{"compound": "the reactant complex of the gas-phase abstraction MoHCp(CO)3 + H → MoCp(CO)3 + H2", "system": "doublet", "method": "PBE0-D3(BJ)//ωB97X-D3(BJ)", "remark": "not checked against measurements", "298 K enthalpy referenced to the isolated reactants [kJ mol⁻¹]": -1.2}
{"compound": "interstitial hydrogen in amorphous indium gallium zinc oxide (In:Ga:Zn = 10:1:1)", "system": "charge -1, as a hydroxyl whose O is bonded to Ga at 1.85 Å, In at 2.23 Å, with the next O 1.5 Å from H", "method": "r²SCAN", "remark": "a learned potential made the glass; this method's wavenumbers just missed their lab check", "harmonic O–H stretch wavenumber [1/cm]": 2547, "O–H bond distance [Å]": 1.024, "net charge on H by Bader partitioning [e]": 0.64}
{"compound": "gas-phase dissociative electron attachment e⁻ + InMe2(CH2tBu) → InMe2⁻ + CH2tBu", "method": "B2GP-PLYP-D3(BJ)//ωB97X-D3(BJ)", "remark": "not checked against measurements", "thermodynamic threshold energy at 0 K [eV]": 1.35}
{"compound": "bilayer of GaSe-type Ga2SSe (Se-Ga-Ga-S from the bottom) on H-MoTe2 in AbA BccB stacking", "system": "sites lettered from the bottom, anions in capitals, strained to a common lattice", "method": "rev-vdW-DF2 with spin-orbit coupling", "remark": "not checked against measurements", "E_VBM(K) − E_vac (top side) [eV]": -5.322, "projected weight of the highest-energy valence band state on layer 1 from the bottom [%]": 100, "projected weight of the highest-energy valence band state on layer 2 from the bottom [%]": 0.00, "E_C(K) − E_vac,top [eV]": -4.477, "wavefunction weight on layer 1 from the bottom at the conduction band edge E_c [%]": 100, "wavefunction weight on layer 2 from the bottom at the conduction band edge E_c [%]": 0.00}
{"compound": "ruthenium monosilicide", "space_group": "Pm3̄m, #221", "system": "Bᵢ diffusion, at the highest saddle for diffusion in three dimensions, B next to 3 Si and 2 Ru", "method": "r²SCAN", "remark": "rough, from a coarse k-mesh", "V_rel [Å^3]": 13.7}
{"compound": "CpH adsorbed on bare NiSi(010), in the setting Pnma, whose b is the shortest axis", "system": "coverage 0.89 per nm², intact", "method": "r2SCAN+rVV10", "remark": "not checked against measurements; the thin slab distorts; the surface is metastable, as it has a lower form", "adsorption energy (negative if bound) [eV]": -2.65}
{"compound": "Cl/Si(100) at a coverage of 3.4 nm⁻² (substrate initially bare with p(2×2) buckled dimers)", "system": "recoil ejection of SiCl from the surface, kick along the outward normal to the group SiCl as a whole, which has 3 Si-Si bonds to the surface and whose Si lies 1.94 Å below the highest atom, 1.18 nm² cell at 0 K", "method": "RPBE on r2SCAN geometries", "remark": "the same calculation in r2SCAN missed its lab check on differences between elements' cohesive energies", "ΔE for removal of neutral SiCl to infinity (all atoms frozen) [eV]": 5.18}
{"compound": "gaseous Ag(iPr-amd)", "system": "iPr-amd: N,N'-diisopropylacetamidinato", "method": "PBE0-D3(BJ)", "dipole moment μ [D]": 0.96, "highest occupied molecular orbital (HOMO) energy [eV]": -5.18, "calculated HOMO–LUMO gap [eV]": 3.24, "ZPE [kJ mol⁻¹]": 637.3, "standard molar entropy at 298 K [J/(mol K)]": 507, "harmonic frequency of the mode with the highest IR intensity [1/cm]": 1562}
{"compound": "TiHBr₃ on the Al-terminated (110) surface of Al₃Ti", "method": "rev-vdW-DF2", "minimum Ti(ads)-Ti(surf) bond distance [Å]": 2.73, "shortest interfacial Ti–Al bond, adsorbate Ti to surface Al [Å]": 2.81, "shortest interfacial Br–Al bond, adsorbate Br to surface Al [Å]": 2.51, "shortest interfacial H–Al bond, adsorbate H to surface Al [Å]": 1.73, "longest Ti-Br bond length in the adsorbate [Å]": 2.63, "Ti-H bond length of the adsorbed species [Å]": 1.85}
{"compound": "amorphous form of Ga₂O₃", "system": "Ga atom (neighbours O at 1.90, 1.92, 1.93, 2.05 and 2.12 Å; nearest metal Ga at 2.90 Å; 3.71 Å from the defect) at an O vacancy (charge +1; the missing O was bonded to 3 Ga; nearest metals Ga at 1.7 Å, Ga at 2.0 Å, Ga at 2.3 Å, Ga at 3.3 Å and Ga at 3.3 Å)", "method": "HSE06 on r2SCAN geometries", "remark": "not checked against measurements; a learned potential made the glass; this method's Ga and In couplings were 30 to 70% too small in two measured radicals; the isotropic part lacks core polarization; this form is never the stable one in HSE06", "⁶⁹Ga isotropic HFC constant [MHz]": 74.0, "smallest-magnitude principal value of the ⁶⁹Ga hyperfine tensor [MHz]": 72.3, "gallium-69 principal hyperfine parameter A of intermediate magnitude [MHz]": 72.7, "largest-magnitude principal value of the ⁶⁹Ga hyperfine tensor [MHz]": 76.9}
{"compound": "gas-phase dissociative ionization e⁻ + Ru(allyl)Br(CO)3 → Ru(allyl)Br(CO)2⁺ + CO + 2 e⁻", "method": "r2SCAN-D4//ωB97X-D3(BJ)", "remark": "not checked against measurements", "thermodynamic threshold energy at 0 K [eV]": 9.64}
{"compound": "gaseous NC4H8⁻", "system": "singlet, anion of: the neutral radical of the pyrrolidino ligand", "method": "ωB97X-D3(BJ)", "lowest net charge of one CH₂ group from Hirshfeld population analysis [e]": -0.13, "most positive Hirshfeld fragment charge of any CH₂ unit [e]": -0.12, "net Hirshfeld charge on the N atom [e]": -0.50}